Calculations on Cu2TaRb5P4 (P2_1/c, monoclinic) with r2SCAN meta-GGA yield a net magnetic moment μ of 0.00 μB per atom.
Calculations on SrMgCdP2 (P3m1) with HSE06 hybrid DFT yield a calculated band gap of 1.94 eV.
With r²SCAN with independent particles and HSE06's gap, where absorption reaches 1 per μm, we obtain for MgTi2O10As2 (P2_1/c, monoclinic) (remark: by direct transitions alone, 0.12 eV above the indirect gap) a threshold energy hν for an absorption coefficient of 1 per micron of 5.29 eV.
With DD-r²SCANH with spin-orbit coupling, we obtain for CuRbBr2 (P4_2/m, tetragonal) a calculated band gap of 5.73 eV.
Calculations on La2C2I (C2/c, monoclinic) with r2SCAN meta-GGA yield an E_f of -0.87 eV per atom.
Calculations on Li5Sc2TaO8 (C2) with GW (G₀W₀@r²SCAN) yield a calculated band gap of 6.08 eV.
Calculations on Ag2MgGeSe4 (I-42m) with r2SCAN meta-GGA yield a theoretical density of 5.04 g/cc, an energy relative to competing phases of 30 meV per atom and an E_coh per atom of 3.21 eV per atom.
With r²SCAN+rVV10, we obtain for HfBaAs2 (P6_3/mmc, hexagonal) a plasma energy (minimum over polarisation directions) of 1.84 eV, an integrated solar absorptance A_sol of an optically flat surface of 60 %, a negative of the ratio of the real to the imaginary part of the permittivity at 633 nm of 0.00, a power reflection coefficient at 633 nm of 41 %, a visible light transmission (VLT) at 10 nm film thickness of 37 % and a polarization contrast in reflectance at 633 nm of 15 points.
Calculations on BaCsAs (P4/nmm, tetragonal) with G0W0 with spin-orbit coupling yield a calculated band gap of 1.83 eV.
Calculations on AlSc2N (P6_3/mmc, hexagonal) with phonons alone in PBEsol, at 300 K yield a 300 K mean free path of conduction electrons of 4.9 nm.
Calculations on Cu4PS (P4/mmm, tetragonal) with a learned potential, quasi-harmonic to first order, on a structure that the potential relaxed and DFT didn't yield a MLIP-predicted CLTE at room temperature, averaged over the three axes of 17.9 ppm/°C, a MLIP-predicted mode-averaged Gruneisen parameter at room temperature of 2.06, an αV KT (300 K, ML potential) of 5.70 MPa/K, a linear thermal expansion coefficient along the a axis at room temperature from a machine-learning potential of 21.8 ppm/°C, a b-axis CTE at room temperature (ML potential) of 21.8 ppm/°C and an αc (300 K, MLIP) of 10.0 ppm/°C.
Calculations on ScH (P-3m1, trigonal) with r2SCAN meta-GGA yield a calculated band gap of 0.00 eV.